## Ba4Pd4Li3CuZn4 (R3m)
PBEsol results
lowest optical phonon at the zone centre (negative if imaginary): 44.55 cm⁻¹